Simulation summary

Calculations on Hf2Zr3AlSi2N (C2/c) with r2SCAN meta-GGA yield an electrical resistivity of a square nanowire 8 nm wide at room temperature (r2SCAN) of 112.4 micro-ohm cm. Calculations on C3SnTi4 (#194) with r2SCAN meta-GGA yield an electrical resistivity of a square nanowire 8 nm wide at room temperature (r2SCAN) of 35.6 micro-ohm cm.